DFT results

Fr<sub>2</sub>Na<sub>3</sub>Br<sub>5</sub> (space group C2/m), (100) surface plane, 13.2 Å film | rMGGAC | theoretical band gap: 4.99 eV
MgSc<sub>2</sub>Mn (space group P4/mmm), (110) surface plane, 8.9 Å film | PBEsol | surface energy: 1.29 J/m²
InGa<sub>5</sub>AlSb<sub>7</sub> (space group Cm), far pair | r2SCAN | interaction energy of the pair (negative for attraction): -0.019 eV
Sc2Te3 (space group C2/m), (010) surface, 12.2 Å film | r2SCAN | electron affinity: 4.26 eV
IrAuSn4 (space group P4/mmm) | HSE06 | theoretical band gap: 0.00 eV
RbAmO2F2 (space group R-3m), (11-20) surface, 4.2 Å film | LDA+U | ionization potential: 5.57 eV
ordered LaAl<sub>0.25</sub>In<sub>0.75</sub>O (space group I4mm) | r2SCAN | volume: 23.5 Å³ per atom
Ta<sub>3</sub>Si<sub>5</sub>C<sub>8</sub> (space group Pm), antimony substitutional on silicon (Sb<sub>Si</sub>) (site 4 of 5), 1 in 10 | optB88-vdW (remark: doubtful: it includes the strain energy of another functional's geometry) | substitution energy: 2.42 eV
TiNi<sub>2</sub>Al<sub>5</sub> (space group I4/mmm) | PET-OMat-S (machine-learned potential) | bulk modulus: 124 GPa
TaNbMoP<sub>3</sub> (space group Amm2), neutral molybdenum-on-tantalum antisite defect (Mo<sub>Ta</sub>), 30-atom cell | r2SCAN | density of states within about 0.4 eV of the Fermi level: 0.330 states/eV per atom
Sc<sub>6</sub>Se<sub>5</sub>S (space group C2/m), neutral scandium-on-selenium antisite defect (Sc<sub>Se</sub>) (site 2 of 3), 36-atom cell | r2SCAN | density of states within about 0.4 eV of the Fermi level: 0.528 states/eV per atom
Ba<sub>2</sub>SrIn (space group P4mm), neutral interstitial carbon (C<sub>i</sub>), 32-atom cell, from the pure elements | r2SCAN | formation energy: 0.78 eV
TiAu<sub>2</sub>Al (space group Fm-3m), platinum substitutional on gold (Pt<sub>Au</sub>), 1 in 16 | HISS | density of states within about 0.4 eV of the Fermi level: 0.309 states/eV per atom
MgIr2 (space group P63/mmc), (10-10) surface, 4.5 Å film | optPBE-vdW (remark: doubtful: it includes the strain energy of another functional's geometry) | surface energy: 1.90 J/m²
ordered Sc<sub>2</sub>Mo<sub>0.5</sub>W<sub>0.5</sub>O<sub>6</sub> (space group Amm2) | DD-r²SCANH | theoretical band gap: 5.38 eV
Mo<sub>2</sub>NiAl<sub>9</sub> (space group P1), neutral missing aluminum atom (v<sub>Al</sub>) (site 4 of 5), 36-atom cell, from the pure elements | PET-OMAD-S (machine-learned potential) | formation energy: 1.74 eV
BaMg3Ga2 (space group C2/m), (110) surface, 8.8 Å film | PBEsol | work function: 3.09 eV
Bi4P4Te3S (space group Pm) | BEEF-vdW (remark: doubtful: it includes the strain energy of another functional's geometry) | formation energy: 0.07 eV per atom
LiCrGe<sub>2</sub>O<sub>6</sub> (space group C2/c), (010) surface plane, 8.5 Å film | PBEsol | ionization potential: 4.79 eV
Heusler MnCo2Si (space group Fm-3m), Ga substituting for Si, 1 in 8 | PBEsol | substitution energy: 0.76 eV
Y<sub>2</sub>AlN<sub>3</sub> (space group C2/m) | DD-r²SCANH | theoretical band gap: 1.82 eV
BaNiCu<sub>2</sub> (space group R-3m), (11-20) surface plane, 4.2 Å film | r²SCAN+rVV10 | theoretical band gap: 0.00 eV
ordered Cd<sub>0.6</sub>Zn<sub>0.4</sub>Se<sub>0.2</sub>Te<sub>0.8</sub> (space group R3m) | r2SCAN | volume: 31.2 Å³ per atom
La<sub>3</sub>MnGaS<sub>7</sub> (space group P6<sub>3</sub>), phosphorus substitutional on sulfur (P<sub>S</sub>) (site 1 of 3), 1 in 14 | r²SCAN+rVV10 (remark: not the ground state) | net spin moment of the cell: 9 μB | largest spin moment on one atom: 4.216 μB
LiTaIrAl (space group F-43m) | r2SCAN | hole mass (harmonic mean over directions): 0.299 m_e
Pb3CdS2Se2 (space group R-3m), (11-20) surface, 6.2 Å film | HSE06 | theoretical band gap: 0.98 eV
Sn<sub>2</sub>Cr<sub>3</sub>Se<sub>8</sub> (space group C2/m), neutral missing selenium atom (v<sub>Se</sub>) (next to 2 Cr and 1 Sn), 26-atom cell | PBEsol+DMFT | largest lasting moment of a d shell in the paramagnet: 3.660 μB | largest instantaneous moment of a d shell: 3.833 μB
Ba<sub>2</sub>Cu<sub>2</sub>HfS<sub>5</sub> (space group C2/m), (010) surface plane, 7.8 Å film | PBEsol | surface energy: 0.56 J/m²
In2Si2O7 (space group C2/m) | LDA (remark: doubtful: it includes the strain energy of another functional's geometry) | formation energy: -2.60 eV per atom
ordered Sn<sub>0.125</sub>Ge<sub>0.125</sub>Si<sub>0.75</sub> (space group P3m1), aluminum substitutional on germanium (Al<sub>Ge</sub>), 1 in 4 | r2SCAN | substitution energy: 0.49 eV
Ta<sub>2</sub>NbCN<sub>2</sub> (space group Cm), neutral missing tantalum atom (v<sub>Ta</sub>) (site 3 of 4), 36-atom cell, from the pure elements | HSE06 (remark: doubtful: it includes the strain energy of another functional's geometry) | formation energy: 4.25 eV
TiMnRuSi (space group F-43m) | r2SCAN | density of states within about 0.4 eV of the Fermi level: 0.650 states/eV per atom | spin polarisation near the Fermi level: -92.00 % | largest spin moment on one atom: 1.257 μB